* ordered Hf<sub>0.5</sub>Zr<sub>0.5</sub>O<sub>2</sub> in #65, uniaxial strain ∥ [001]: -1.6%: DFT (PBEsol) average volume per atom 12.5 Å³/atom
* ordered Hf<sub>0.25</sub>Zr<sub>0.75</sub>S<sub>2</sub> in #1, uniaxial strain ∥ [100]: -1.6%: HSE06@PBE calculated minimum direct band gap 2.033 eV
* TlSbTi<sub>2</sub>O<sub>6</sub> in #38: MACE-MPA-0 (machine-learned potential) (remark: without LO-TO splitting) ω<sub>max</sub>(Γ) 638 1/cm
* ordered PbSe<sub>0.5</sub>Te<sub>0.5</sub> in #99, uniaxial strain ∥ [001]: +0.5%: DFT (PBEsol) (remark: without LO-TO splitting) ω<sub>max</sub>(Γ) 100 1/cm
* GaCuBTe<sub>4</sub> in #82, uniaxial strain ∥ [001]: -2%: DFT (PBEsol) density of states within about 0.2 eV of the Fermi energy 0.405 states/eV per atom
* beta-Ge3N4 in P63/m, +2% uniaxial strain along [0001]: DFT (PBE) average volume per atom 12.8 Å³/atom
* CdAg<sub>7</sub> in #65, (010) biaxial strain, ε<sub>∥</sub> = +2%, ε<sub>⊥</sub> = 0: GFN1-xTB (tight binding) total energy per atom referenced to zero strain 8.987 meV per atom, mean in-plane stress σ<sub>∥</sub> (positive = tensile) 3.501 GPa
* TiCrN2 in P3m1, +0.75% uniaxial strain along [0001]: PET-OMat-S (machine-learned potential) average volume per atom 11.5 Å³/atom
* Mn<sub>2</sub>Rb<sub>3</sub>O<sub>4</sub> in #63: DFT (r2SCAN) total magnetic moment per atom 0.78 μB per atom
* ZrWN in P4/nmm: DFT (PBEsol) average volume per atom 14.2 Å³/atom
* FeMnP<sub>2</sub>O<sub>6</sub>, free-standing 2D crystal: DFT (PBEsol) mean nearest-neighbor separation 1.682 Å, thickness excluding van der Waals radii 2.678 Å, lattice parameter a 5.006 Å, average first-shell bond length around the O site 1.552 Å
* RbPF<sub>6</sub> in #148: DFT (r2SCAN) (remark: without LO-TO splitting) ω<sub>max</sub>(Γ) 805 1/cm
* ordered Hf<sub>0.4</sub>Zr<sub>0.2</sub>Ti<sub>0.4</sub>N in #139, under biaxial strain of -1.5% in the (001) plane: DFT (PBEsol) density of states within about 0.2 eV of the Fermi energy 0.370 states/eV per atom, total energy per atom referenced to zero strain 11.12 meV per atom, mean in-plane stress σ<sub>∥</sub> (positive = tensile) -11.41 GPa
* natroxalate (NaCO2), +1% uniaxial strain along [010], other dimensions held: HSE06@PBE calculated band-gap energy 5.20 eV
* Sc4InN5 in I4/mmm, +1% uniaxial strain along [110]: DFT (PBE) calculated band-gap energy 0.19 eV
* NaFe5O8 in R-3m: PBE+U lattice parameter a 6.020 Å, cell parameter along the c axis 14.89 Å
* Sc<sub>3</sub>BSn in #221: DFT (PBEsol) bulk modulus B<sub>0</sub> 89 GPa
* SnTiPb<sub>2</sub>O<sub>6</sub> in #107, under biaxial strain of +0.8% in the (001) plane: DFT (r2SCAN) lattice parameter a 5.722 Å, cell parameter along the c axis 8.038 Å, density 8.543 g/cm3, mean nearest-neighbor separation 2.091 Å, min. O–1NN distance 1.884 Å, largest O–ligand distance in the first coordination shell 2.070 Å
* MoW<sub>2</sub>Nb in #47: DFT (PBE) lattice parameter a 3.202 Å, lattice parameter b 4.516 Å, cell parameter along the c axis 4.551 Å, density 14.04 g/cm3, mean nearest-neighbor separation 2.768 Å, min. Nb–1NN distance 2.768 Å
* SnTiS<sub>4</sub>, free-standing 2D crystal, at the lattice parameters of HfSnS<sub>4</sub>: DFT (PBE) E<sub>vac</sub> − E<sub>CBM</sub> 6.33 eV
* PbHfCSn in P3m1: PET-OMat-S (machine-learned potential) (remark: doubtful: it includes the strain energy of another functional's geometry) E<sub>form</sub> 0.29 eV/atom
* In<sub>3</sub>Lu in #221: DFT (PBE) ν (Hill average) 0.312, longitudinal sound velocity v<sub>l</sub> (polycrystalline) 3.104 km s⁻¹, transverse elastic wave velocity in the polycrystal 1.623 km s⁻¹, Debye temperature derived from elastic moduli 185.9 K; vs measured: Debye temperature = 151 K (single crystal, Grüneisen-Bloch fit to resistivity)
* ScZnInO4 in R3m, -1.6% uniaxial strain along [11-20]: DFT (PBEsol) total energy per atom referenced to zero strain 1.473 meV per atom, uniaxial stress σ (positive in tension) -2.359 GPa
* ordered AlP<sub>0.2</sub>As<sub>0.8</sub> in #160, (0001) biaxial strain, ε<sub>∥</sub> = +3%, ε<sub>⊥</sub> = 0: PET-OMAD-S (machine-learned potential) total energy per atom referenced to zero strain 20.49 meV per atom, mean in-plane stress σ<sub>∥</sub> (positive = tensile) 4.587 GPa